First-principles data

hexagonal Zr<sub>3</sub>IrPdIn<sub>3</sub> (P-6, No. 174) | r²SCAN | E<sub>form</sub>: -0.69 eV/atom
cubic UCo<sub>4</sub>Sn (F-43m, No. 216) | r²SCAN | D(E) averaged from about 0.2 eV below to about 0.2 eV above E<sub>F</sub>: 1.081 states/eV per atom
Ag2MgC2O6 (R-3), on the lattice of Na2MgC2O6 | HSE06@PBE | calculated E<sub>g</sub>: 3.25 eV
trigonal Ga<sub>3</sub>Al<sub>4</sub>BN<sub>8</sub> (P3m1, No. 156) | r²SCAN | mean atomic volume: 10.3 Å^3/atom
orthorhombic Nb2S8VW (Pmm2) | r2SCAN+D3(BJ) (remark: doubtful) | spin polarization near E<sub>F</sub>: -28.26 %
monoclinic O<sub>2</sub>BrF (Cc, No. 9) | PBEsol+D3 | mean atomic volume: 14.6 Å^3/atom
trigonal YSc<sub>2</sub>Te<sub>3</sub> (P-3m1, No. 164) | GGA-PBEsol | E<sub>form</sub>: -1.22 eV/atom
orthorhombic InSbSTe<sub>2</sub> (Imm2, No. 44) | SevenNet-l3i5 (machine-learned potential) | mean atomic volume: 29.0 Å^3/atom